DFT results

When α-uranium disilicide is calculated with SCAN (remark: in its own antiferromagnetic order), the net magnetic moment μ is 0.00 μB per atom.

We ran PET-OMat (a learned potential that was trained on PBE), at its own relaxed structure and not DFT's on thorium disilicide (space group P6/mmm) and found that its E$_{form}$ is -0.62 eV atom⁻¹. In the lab, it shows a formation enthalpy of -174.1 kJ/mol (hexagonal, 298 K).

We ran r²SCAN+rVV10 on smithsonite (zinc carbonate) (space group R$\bar{3}$c) and found that its a-axis lattice constant is 4.640 angstrom and its lattice constant c is 14.845 angstrom. In the lab, it shows a = 4.653, c = 15.025 Å (calcite type (smithsonite), 299 K, X-ray diffraction).

When Ca$_2$AlNbO$_6$ (space group P2$_1$/c) is calculated with GGA-PBE, the theoretical bandgap energy is 3.57 eV.